Formula; System; Theory; Remark; Result
zincite (zinc oxide); gold on the zinc site, defect charge -1, with off-site relaxation of Au, no phonon scattering by electrons or holes, mean over crystal directions; r2SCAN + T-matrix and Boltzmann transport; "this method missed its lab check on dopants that give free carriers; the defect's scattering is probably a little low"; "lattice thermal conductivity κ_L (300 K, 1e17 defects/cm³) 47.9 W/mK; κ_lat(300 K) at a defect concentration of 1×10¹⁸ cm⁻³ 46.8 W/mK; lattice thermal conductivity at 300 K for a defect concentration of 1 × 10¹⁹ cm⁻³ 39.9 W/mK; κ_L at 300 K with 1 × 10²⁰ defects/cm³ 23.3 W/mK; κ_L at 300 K with 1 × 10²¹ defects/cm³ 8.00 W/mK"
bare TiN(100) slab; reaction imidazole → C3H3N2* + H* (by C-H scission, with the H going to the surface's N), supercell area 1.16 nm², p_gas = 10 Pa; transition-state theory on optB88-vdW//r2SCAN+rVV10; "r2SCAN+rVV10 missed its lab check on sticking probabilities; its electronic state is in doubt; with estimated vibrations"; log10(k/s⁻¹) from the adsorbed state at 250 °C 2.6
aqueous-phase [Ni(CHO₂)(H₂O)₅]+; "octahedral, triplet, ligand bound by 1 carboxyl O; ligand, in any protonation state: formate"; B3LYP-D4/C-PCM with no outer waters; -; "bond length r(Ni–O) to the ligand's carboxyl group 2.044 Å; shortest Ni–O_w bond distance 2.076 Å; maximum Ni–O(water) bond length 2.104 Å"
gas-phase bond fission of Ir(O)H yielding IrH + O; -; r2SCAN-D4//ωB97X-D3(BJ); not checked against measurements; ΔE_diss(0 K) 5.14 eV